When the Ge₂STe (110) surface (space group P2₁/m, #11) (film 6.6 angstroms in thickness) is calculated with HSE06, the E_vac − E_CBM is 3.73 eV.
When a sheet of Se₂Te is calculated with AM05, the E_vac − E_CBM is 5.15 eV.
When the (11-20) surface of Ca2NCl (space group P63/mmc) (7.2 Å film) is calculated with HISS, the E_vac − E_CBM is 1.43 eV.
We ran HSE06 on the (100) surface of Ca4FeO5 (space group I4/m) (7.3 Å film) and found that its E_vac − E_CBM is 1.03 eV.
When the OS₂Y₂ (001) surface (space group P2₁/c, #14) (film 13.4 angstroms in thickness) is calculated with LDA, the E_vac − E_CBM is 3.86 eV.
We ran r2SCAN+rVV10 on a sheet of ScOCl (space group Pmmn) (2 layers) and found that its E_vac − E_CBM is 3.88 eV.
When a neutral Cu vacancy in a sheet of CuSO4 (24-atom cell) is calculated with TM, the E_vac − E_CBM is 7.13 eV.
We ran TASK on a sheet of B7N4P3 (space group Cm) (1 layer) and found that its E_vac − E_CBM is 2.33 eV.
When the (11-20) surface of MgHgZn2S4 (space group R3m) (9.8 Å film) is calculated with rMS-RPBEl, the E_vac − E_CBM is 3.60 eV.
When the Al₄CdSSb₄ (11-20) surface (space group R3m, #160) (film 6.5 angstroms in thickness) is calculated with HSE06, the E_vac − E_CBM is 4.52 eV.
When a sheet of HfSe₂Te₄Zr₂ (space group Cm, #8) (1 ML) is calculated with HSE06+D3(BJ), the E_vac − E_CBM is 4.78 eV.
We ran PBEsol+D3(BJ) on the Ba₅SSe₄ (100) surface (space group Immm, #71) (film 9.2 angstroms in thickness) and found that its E_vac − E_CBM is 1.99 eV.
We ran r2SCAN+D3(BJ) on the ilmenite-type GeO₃Zn (10-11) surface (film 8.2 angstroms in thickness) and found that its E_vac − E_CBM is 5.00 eV.
We ran HISS on the Br₄K₂Sn (110) surface (space group C2/m, #12) (film 8.1 angstroms in thickness) and found that its E_vac − E_CBM is 2.48 eV.
We ran r²SCAN on the Cs₂NaO₄V (010) surface (space group P2₁/m, #11) (film 6.1 angstroms in thickness) and found that its E_vac − E_CBM is 0.60 eV.
We ran r²SCAN on a sheet of Mo₂STe₃ (remark: doubtful) and found that its E_vac − E_CBM is 4.27 eV.